First-principles data

formula; space group; theory; result
Hf2IrMo; P4/mmm; r2SCAN; "free-carrier plasma energy without interband screening 4.72 eV; smallest eigenvalue of the unscreened plasma frequency tensor 4.15 eV; lowest-energy plasmon 13.91 eV; Q_LSP (−ε′/ε″) at 633 nm 0.13; α_s (opaque sample) 40 %; VLT (10 nm film) 27 %"
DyK2SbTe4; P2/m; r²SCAN+rVV10; "avg. Bader charge (K) 0.79 e; avg. Bader charge (Dy) 1.79 e; avg. Bader charge (Sb) 0.76 e; avg. Bader charge (Te) -1.03 e"
F6OsRb; R-3; r²SCAN shifted to the HSE06 gap; "refractive index in the long-wavelength limit 1.58; high-frequency dielectric constant ε_∞ 2.51; refractive index n (λ = 589 nm) 1.60; birefringence Δn at long wavelengths 0.017; Δn(589 nm) 0.017; reciprocal dispersive power 41"
YTiBO5; C2/c; r2SCAN; "dE_g/dP 16.2 meV/GPa; calculated slope of E_g versus the natural logarithm of volume -2.94 eV; calculated hydrostatic deformation potential of the lowest direct gap (dE/d ln V) -2.30 eV; bulk modulus of elasticity 181 GPa"
tungsten ditelluride; P-6m2; r²SCAN+rVV10; m_e* 0.51 m0
BiF3N; C2/c; r2SCAN; "conduction-band mass along the layers 3.5 m0; n-type DOS effective mass 8.5 m0; 300 K effective density of conduction-band states N_C 6.2e+20 cm⁻³; energy difference between the first and second conduction bands 0.00 eV; m_h* 3.7 m0; hole effective mass parallel to the layers 4.6 m0"
CsEu2Cl5; I4/mcm; r²SCAN+rVV10; "electric field gradient V_zz at Cs -0.83 ×10²¹ V/m²; quadrupole asymmetry parameter for cesium 0.00; magnitude of the Cs quadrupole coupling constant 0.069 MHz; frequency of the uppermost Cs NQR line 0.015 MHz; electric field gradient V_zz at Eu -2.84 ×10²¹ V/m²; quadrupole asymmetry parameter for europium 0.53"
CrGaRuTi; F-43m; r2SCAN; "absorptive part of the interband relative permittivity at 3 eV 33; absorptive part of the interband relative permittivity at 5 eV 9.5"
CuNi6Zn2; C2/m; r2SCAN; "shortest Ni–Ni bond length 2.42 Å; shortest Ni–Zn distance 2.48 Å; shortest Ni–Cu distance 2.49 Å"
P2O3F4; Pcca; r²SCAN+rVV10; calculated minimum direct band gap 6.54 eV
DyMnSi; Pnma; r2SCAN; "maximum atomic-sphere spin moment excluding 4f moments 3.62 μB; energy of the lowest competing magnetic order relative to the lowest altermagnetic order -36 meV per magnetic atom"
Co2PdS12Ta4; C2/m; r²SCAN+rVV10; "bulk modulus divided by modulus of rigidity 2.19; longitudinal sound velocity 3.44 km s⁻¹; v_t 1.84 km s⁻¹; Debye-averaged speed of sound 2.05 km s⁻¹; Debye temperature (Θ_D) 229 K; minimum phonon thermal conductivity 0.56 W m-1 K-1"
MgTe2Zn; Pmn2_1; HSE06; calculated E_gap 2.69 eV
AgAlSn; P2_1/m; r2SCAN; calculated E_g^SOC 0.00 eV
CoGe2Sm; Cmcm; r2SCAN; ρλ figure of merit along the worst transport axis 39.7 ×10⁻¹⁶ Ω m²
As4S3SiY8; R-3m; r2SCAN; volume 23.5 Å^3/atom
Br6NaPuTl; P-31c; r²SCAN+rVV10; "hole effective mass m_h* in the (001) plane 1.1 m0; hole effective mass along c 1.0 m0"
C17H19ClN2O3; C2; r²SCAN+rVV10; "avg. Bader charge (C) 0.25 e; avg. Bader charge (H) 0.15 e; avg. Bader charge (O) -1.20 e; avg. Bader charge (N) -1.37 e; avg. Bader charge (Cl) -0.78 e"
As2MoO8Tl; P-1; HSE06; calculated E_gap 1.62 eV
CsGeIn; P4/nmm; r2SCAN; D(E_F) 0.18 per eV per atom
BaZnIn; P63/mmc; r2SCAN; "Ba-5d N(E_F) per eV per Ba atom 0.26; Zn-3d N(E_F) per eV per Zn atom 0.004; In-5s N(E_F) per eV per In atom 0.012; In-5p N(E_F) per eV per In atom 0.38"
AuB2Nb4Sn; P-6m2; r2SCAN; "shortest Nb–B distance 2.24 Å; shortest Nb–Au distance 2.87 Å; shortest Nb–Sn distance 2.97 Å"
LaAgAsF; P4/nmm; r²SCAN with spin–orbit coupling; "hole-band spin splitting 0.00 meV; linear-in-k valence-band spin-splitting parameter 0.00 eV Å; conduction-electron spin splitting 0.00 meV; conduction band spin splitting parameter α_c 0.00 eV Å"
Al3Nb2Pd; P6_3/mmc; r2SCAN; D(E_F) 0.24 per eV per atom
Br6CsLiTc; P312; HSE06; calculated E_gap 2.89 eV
AmBa2O6Os; Fm-3m; r2SCAN; DOS(E_F) (with SOC) 0.12 per eV per atom
As2CuO6; C2/m; r²SCAN+U; volume 9.9 Å^3/atom
CaSb2Sn; I4/mcm; r²SCAN+rVV10; ΔH_f -0.53 eV/atom
Ca2GeSe4; P2_1; r²SCAN+rVV10; m_e* 0.65 m0
Ni3PdZr4; Pmm2; r2SCAN; "44 component of the elastic stiffness tensor in Voigt notation 83.1 GPa; 55 component of the elastic stiffness tensor in Voigt notation 9.0 GPa; 66 component of the elastic stiffness tensor in Voigt notation 69.9 GPa"
Mo3Si4Tb2; P2_1/c; r2SCAN; ρλ figure of merit along the worst transport axis 57.5 ×10⁻¹⁶ Ω m²
Cu5Sn; C2; r2SCAN; 46 component of the elastic stiffness tensor in Voigt notation -3.5 GPa